Task: estimate the r²SCAN+rVV10 result for orthorhombic LiPd2Ag3 (Cmmm).
Answer: shear modulus 38 GPa and Young's modulus 102 GPa

Q: What does r2SCAN meta-GGA give for Hf2MnIr (Fm-3m)?
A: The shear modulus is 104 GPa and the Young's modulus is 265 GPa.